At the PBEsol level, hexagonal yttrium disilicide (ε<sub>biax</sub> = +3% in the (0001) plane, all other strains zero) shows a D(E) averaged from about 0.2 eV below to about 0.2 eV above E<sub>F</sub> of 0.595 states/eV per atom, an elastic strain energy of 22.54 meV per atom and an average in-plane stress (σ<sub>xx</sub> + σ<sub>yy</sub>)/2 (tensile > 0) of 6.217 GPa.
According to PBEsol, LiCu<sub>3</sub> (I4/mmm) (-0.5% equibiaxial strain in (110)) has a D(E) averaged from about 0.2 eV below to about 0.2 eV above E<sub>F</sub> of 0.310 states/eV per atom and a mean carrier speed at the Fermi energy of 8.831 10⁵ m/s.
According to r2SCAN, iridium has a D(E) averaged from about 0.2 eV below to about 0.2 eV above E<sub>F</sub> of 0.888 states/eV per atom.
At the PBE level, MnFePt<sub>2</sub> (P4/mmm) (in the unit cell of MnFeNi<sub>2</sub>) shows a D(E) averaged from about 0.2 eV below to about 0.2 eV above E<sub>F</sub> of 1.125 states/eV per atom, a mean carrier speed at the Fermi energy of 3.121 10⁵ m/s, a spin polarization near E<sub>F</sub> of 32.85 % and a largest atomic spin magnetic moment of 2.512 Bohr magnetons.
According to PBE, L12 scandium trialuminide (in the unit cell of ScGa<sub>3</sub>) has a D(E) averaged from about 0.2 eV below to about 0.2 eV above E<sub>F</sub> of 0.334 states/eV per atom, a direction-averaged ω<sub>p</sub> of 5.670 eV and a ρ × λ (directional average) of 13.36 10⁻¹⁶ Ω m².
According to WC, Pd3AlPb2Br2 (Imm2) has a D(E) averaged from about 0.2 eV below to about 0.2 eV above E<sub>F</sub> of 0.352 states/eV per atom.
According to optB88-vdW, In<sub>4</sub>NPAs<sub>2</sub> (P-42m) (0.5 GPa) (remark: doubtful) has a D(E) averaged from about 0.2 eV below to about 0.2 eV above E<sub>F</sub> of 0.071 states/eV per atom.
According to PBE+D3(BJ), LiAg<sub>2</sub>Sb (Fm-3m) has a D(E) averaged from about 0.2 eV below to about 0.2 eV above E<sub>F</sub> of 0.117 states/eV per atom.
According to PBE, Nb3Co3Ge2Si (P-62m) (-3% biaxial strain in the (10-10) plane) has a D(E) averaged from about 0.2 eV below to about 0.2 eV above E<sub>F</sub> of 0.857 states/eV per atom and a largest atomic spin magnetic moment of 0.000 Bohr magnetons.
At the r2SCAN level, Ni<sub>2</sub>AuInSb (P3m1) shows a D(E) averaged from about 0.2 eV below to about 0.2 eV above E<sub>F</sub> of 0.377 states/eV per atom.
According to PBE, Ta<sub>3</sub>NbRu<sub>4</sub> (I4/mmm) (4 GPa) has a D(E) averaged from about 0.2 eV below to about 0.2 eV above E<sub>F</sub> of 0.863 states/eV per atom.
At the PBEsol level, sodium antimonide (Pmm2) (uniaxial strain ε = +1.6% along [010]) (remark: doubtful) shows a D(E) averaged from about 0.2 eV below to about 0.2 eV above E<sub>F</sub> of 0.222 states/eV per atom and a mean carrier speed at the Fermi energy of 6.635 10⁵ m/s.